InAuMgSe2 (P21/m)
functional: r2SCAN+rVV10
volume: 23 Å³/atom

PtNi (Pmma), (101) face
functional: r²SCAN
work function: 4.7 eV

NbNi3P3 (Cm), no spin
functional: r2SCAN+rVV10
density: 6.58 g/cm³
cohesive energy: 5.14 eV/atom
states at Fermi level: 0.292 per eV per atom

VCu2O3 (Amm2)
functional: r2SCAN+U
calculated band gap: 0.0 eV

Al9P (Pm), non-spin-polarized
functional: r²SCAN
volume: 17 Å³/atom

Y2TaS5 (R-3m)
functional: r2SCAN+rVV10
energy of formation: -1.7 eV/atom

SrGe2 (P63/mmc)
functional: HSE
calculated band gap: 0.0 eV

GaCu3O6 (P2/m)
functional: r²SCAN
volume: 10 Å³/atom

BeB2C2 (Pmc21)
functional: AFQMC on cohesion (with the RPA's size correction)
cohesive energy by AFQMC: 6.25 eV per atom
share of the cohesive energy that comes from correlation: 25 %

MoBeO4 (I-4), (100) face
functional: r²SCAN
surface energy: 0.3 J/m2

SrPb2SnTeSe2S (Pmmm)
functional: r2SCAN+rVV10
volume: 30 Å³/atom

TaNF2 (Pbca)
functional: r2SCAN+rVV10
calculated band gap: 3.0 eV

CrV3Zr4As4 (Pm)
functional: GGA-PBEsol
bulk modulus: 170 GPa

Ir6SrBaNaKGe6 (P4mm)
functional: r²SCAN
bulk modulus: 55 GPa

NiCoO2 (R-3m)
functional: r²SCAN
shear modulus: 83 GPa
Young's modulus: 220 GPa

MgSi3 (P21/m)
functional: r²SCAN
energy of formation: 0.0 eV/atom

FeMn9 (C2/m)
functional: r²SCAN
net moment: 0.0 μB/atom

Sn2MoO4 (P1)
functional: r2SCAN+rVV10
net moment: 0.0 μB/atom

Ni3Pd (P63/mmc)
functional: r²SCAN
volume: 12 Å³/atom

Fe2CaO4 (R-3m), (10-11) face
functional: r²SCAN
surface energy: 0.7 J/m2

NiSc2S4 (Imma)
functional: r²SCAN
density: 3.26 g/cm³
cohesive energy: 5.13 eV/atom

In2Ge2S3 (P-3m1)
functional: r2SCAN+rVV10
energy of formation: -0.5 eV/atom

RuAu2O5 (Pbam)
functional: r²SCAN
volume: 14 Å³/atom

FeReSi (Ama2)
functional: r²SCAN
remark: not an altermagnet
spin polarisation of a current along its best direction: 0.00 %
largest altermagnetic splitting: 0.00 eV
mean altermagnetic splitting: 0.000 eV

ScFe (C2/m)
functional: r²SCAN
volume: 17 Å³/atom

ZrIn2BaSe6 (C2/m)
functional: r²SCAN
density: 4.92 g/cm³
energy above competing phases: 92 meV/atom
cohesive energy: 4.04 eV/atom

IrNiBa2O6 (Fm-3m)
functional: r2SCAN+U
shear modulus: 76 GPa
Young's modulus: 194 GPa

SnCoF4 (P-1)
functional: r2SCAN+U+rVV10
energy of formation: -2.3 eV/atom

CuRu (P-3m1)
functional: r²SCAN
energy of formation: 0.1 eV/atom

Zr3InF13 (R-3m)
functional: r2SCAN+rVV10
energy of formation: -3.8 eV/atom

Si3As4 (P-43m)
functional: r2SCAN+rVV10
volume: 21 Å³/atom

FeErC (P42/mmc), (103) face
functional: r²SCAN
work function: 3.4 eV